DFT results

Crystal & Case & Method & Remark & Result \\
\hline
H2 adsorbed on Al/Rh-terminated RhAl(110) & - & RPBE//rev-vdW-DF2 & the same calculation in rev-vdW-DF2 missed its lab check & adsorption energy, with more negative values meaning stronger binding -0.30 eV \\
W(110) (clean surface) & ordered monolayer of the amine C10H6F17N (R-NH2 → RNH2*, R = 1H,1H,2H,2H-perfluorodecyl), molecules packed at 2.83 per nm², 1 to a cell & r²SCAN+rVV10 on rev-vdW-DF2 geometries & this kind of calculation missed its lab check; such changes were mostly too negative & Φ_coated − Φ_uncoated -1.48 eV \\